Calculations on the (10-10) surface of hexagonal Na3Sb (P63/mmc) (9.2 Å film) with DFT (PBEsol) yield an average nearest-neighbor distance ⟨d_NN⟩ of 2.957 Å, a slab thickness between the outermost nuclei of 7.548 Å and a smallest interatomic separation of 2.862 Å.